Computed values

| Crystal | Symmetry | Case | Method | Remark | Result |
|---|---|---|---|---|---|
| cubic-derived (Fm-3m) HfO2 (110) film with 8 layers of metal ions and vacuum on both sides | - | nothing adsorbed on either face | r2SCAN+rVV10 | not checked against measurements; the film left that phase as it relaxed, and what it became depends on the search; the k-mesh can miss a band edge | mean IE of the two faces 5.55 eV; average electron affinity (EA) of the top and bottom surfaces 1.59 eV; calculated band gap E_g (counting any surface states) 3.97 eV |
| atomic nitrogen incorporated interstitially just below the (110)-oriented Ta surface | - | N in its lowest-energy position at 2.15–4.3 Å depth, 1.6 atoms nm⁻² | rev-vdW-DF2 | - | N local vibrational mode (LVM) frequency, lowest of three, host frozen 476 1/cm; N vibrational frequency (second highest of three modes, frozen lattice) 490 1/cm; N vibrational frequency (highest of three modes, frozen lattice) 758 1/cm |
| one K atom on free-standing monolayer 1T-ZrS2 with two S vacancies, one in each face and as close as they can be | - | at its deepest site | r2SCAN+rVV10 | - | out-of-plane distance from the center plane of the sheet 3.33 Å; QTAIM charge of K 0.90 e; Hirshfeld spin moment of K 0.00 μ_B; total spin moment M_tot 1 μ_B; shortest K–S interatomic distance 3.17 Å; shortest K–Zr interatomic distance 3.91 Å |
| the reaction Ta(N(CH3)2)2(NH2)* → Ta(N(CH3)2)2(NH)* + H* on N-terminated ε-TaN(10-11) | - | - | harmonic transition-state theory on rev-vdW-DF2 | this method missed its lab check on barriers | log10 of the forward rate constant in s⁻¹ at 200 °C 5.5; log10 of the forward rate constant in s⁻¹ at 300 °C 6.8; log10 of the forward rate constant in s⁻¹ at 400 °C 7.7; lg(k_rev/s⁻¹) at 300 °C, site-normalised, unit coverages -8.6 |
| gas-phase dissociative electron attachment e⁻ + ZrCl4(SMe2) → ZrCl4⁻ + Me2S | - | - | r2SCAN-D4//ωB97X-D3(BJ) | not checked against measurements | thermochemical threshold at 0 K -0.77 eV |
| a-SiO2 with a surface OH coverage of 4.1 per nm² | - | MoO2Cl2 adsorbed on a full inhibitor layer of CF3COOH (bound by CF3COOH + OH* → C2O2F3* + H2O; 3.4 per nm²), less one molecule per cell,, supercell area 1.45 nm², p_gas = 10 Pa | transition-state theory on ωB97M-V//r2SCAN+rVV10 | not checked against measurements; one patch of a glass that a learned potential made; the slab has a lower form; with estimated vibrations | log10 of the equilibrium site occupancy (fraction of sites) by the intact molecule at 400 °C, neglecting reactions -7.7 |
| the reaction cyclo[CH(SiI)CHCHCHCH]* → (Cp)* + SiI* on Sc/Si-terminated ScSi(010) (axes c < a < b) | - | - | RPBE//rev-vdW-DF2 | the path may rise further; a lower path, on which other bonds change too, may exist; the barrier may be far too high, as the path may not begin at the reactant's lowest pose; only an estimate, as no saddle converged | forward barrier E_a,fwd, referenced to the adsorbed reactant 1.43 eV |
| electron-impact ion-pair formation of Ti⁺ and F⁻ from gas-phase TiF | - | - | CCSD(T)//ωB97X-D3(BJ) | not checked against measurements | thermochemical threshold at 0 K 9.44 eV |
| amorphous gallium zinc oxide with an atomic Ga:Zn ratio of 5:1 | - | O atom (neighbours Ga at 1.86 Å (which has 5 O), Ga at 1.89 Å (5 O), Zn at 1.98 Å (5 O); 3.01 Å from the defect) at interstitial H (charge -1; as H on metal; nearest metals Ga at 1.6 Å, Ga at 2.4 Å, Ga at 2.9 Å, Ga at 3.0 Å and Zn at 3.1 Å) | HSE06 on r2SCAN geometries | such values missed their lab check; a learned potential made the glass; usually not the lowest form at this charge | C_Q(¹⁷O) -3.07 MHz; EFG tensor asymmetry 0.70 |
| amorphous phase of In-Ga-Zn-O with 2:1:1 cation stoichiometry | - | O atom (bonded to 2 In, 1 Ga and 1 Zn at 1.82 to 2.45 Å), no defects, quench #5 | r2SCAN | such values missed their lab check; a learned potential made the glass; the sign means little, as η is near 1 | C_Q(¹⁷O) 2.87 MHz; EFG tensor asymmetry 0.95 |
| Au | Fm-3m | free-standing 0.95 nm thick (111) film, 4 atomic layers, 300 K, current along [10-1], by projection on atomic spheres | r2SCAN | - | proportion of the total ballistic conductance G_bal in atomic plane 1, counting from the top 26.4 %; proportion of the total ballistic conductance G_bal in atomic plane 2, counting from the top 23.6 % |
| Zr on Mo's site in free-standing monolayer 2H-MoS2 | - | - | rev-vdW-DF2 | a lower bound, as the guest's own compounds aren't counted; not checked against measurements | E_f(q = 0), Mo-rich, μ_Zr = μ(hcp Zr) -0.19 eV; E_f(q = 0), S-rich, μ_Zr = μ(hcp Zr) -2.87 eV |